First-principles data

| Formula | Case | Functional | Remark | E$_B$(Rh 3d5/2) (E$_F$ = 0, calibrated to one experimental line) [eV] | ΔE$_B$(Rh 3d5/2) relative to the substrate line [eV] |
|---|---|---|---|---|---|
| adsorbate-free Rh (111) facet | surface Rh atom (bonded to 9 Rh, and to 2 C of the adsorbate; 0.2 Å above the adsorbate-free surface's top heavy atom; one of 2 alike) beside reacted RuCp2 (split into C5H5Ru (on Rh) and C5H5 (on Rh)), surface coverage 1.01 nm⁻² | RPBE ΔSCF on r2SCAN+rVV10 geometries | its lab check passed, but had no case like this; other products may be lower | 307.20 | -0.02 |